Calculated properties

DFT (PBE) run on CrB-type ZrNi(010) slab, 5.0 Å film finished: surface formation energy = 1.53 J/m²
DFT (PBE) run on Cs2AgGaCl6(11-20) slab (P-3m1, #164), 11.1 Å film finished: electron affinity (EA) = 3.41 eV
HSE06@PBE run on GeS2 (germanium disulfide) (P4_2/nmc, #137), 2D sheet, 4 layers finished: E_vac − E_VBM = 6.34 eV
hybrid DFT (HSE06) run on Li2MnFeAs2O8 (Pmc2_1, #26) (remark: not the ground state) finished: calculated bandgap = 2.44 eV
DFT-LDA run on ordered Ge0.5Si2.5N4 (Pm, #6), C on the N site (site 7 of 8), 6.25% C finished: total spin magnetic moment of the cell = 1 μ_B, highest spin magnetic moment among all atomic sites = 0.217 μ_B
DFT (PBE) run on ScInO3 (R3c) finished: electron band mass = 0.39 m_0
DFT (PBE) run on Mo3RuNi2Si3 (P3m1), neutral Ru-on-Ni antisite (next to 5 Mo and 3 Si), 36-atom cell, from the pure elements finished: E_f = 0.29 eV
DFT (PBEsol) run on Cd2ZnSeTe2(010) slab (Imm2, #44), 8.8 Å film finished: surface formation energy = 0.30 J/m²
PET-MAD-S 1.6 (machine-learned potential) run on CuGaSSe(11-20) slab (P3m1, #156), 5.8 Å film finished: surface formation energy = 0.28 J/m²
WC run on HfC (P63/mmc), (0001) surface, 11.6 Å film finished: electron affinity (EA) = 3.70 eV
MACE-MPA-0 (machine-learned potential) run on MgZnSi2O6 (R3, #146) finished: elastic tensor component C44 = 55.91 GPa, Poisson's ratio ν_H in the Hill approximation = 0.285, longitudinal sound speed in the polycrystalline material = 8.252 km/s, polycrystalline transverse sound velocity = 4.524 km/s, θ_D from the mean sound velocity = 717.1 K
HSE06@PBE run on ordered In0.75Ga0.25Te (Pm, #6), 2D sheet, 2 layers finished: calculated bandgap = 1.45 eV